A nanosheet of ordered HfSe1.5S0.5 (Cm, no. 8) (3 ML) was studied in PBE+rVV10L, where its electron affinity (EA) equals 5.1 eV.
Within DFT (PBE), a (0 0 1) slab of NaCl-type CdS (16.2 Å slab) is found to have a calculated minimum direct band gap of 1.488 eV. In experiments on bulk CdS (hexagonal, P63mc), the band gap is 2.42 eV.
Within r²SCAN+rVV10, a neutral Zr vacancy defect in ordered BaZr0.5Ti0.5O3 (Fm-3m, no. 225) (40 atoms per supercell) (remark: doubtful: the moment doesn't fit the electron count, so bands are partly filled on this k-mesh) is found to have a total spin magnetic moment of the cell of 3.353 μ_B and a largest on-site spin moment of 0.400 μ_B.
The (10-10) surface of NiAl2 (P-3m1) (12.0 Å film) was studied in DFT (PBEsol), where its γ_surf equals 1.3 J/m^2.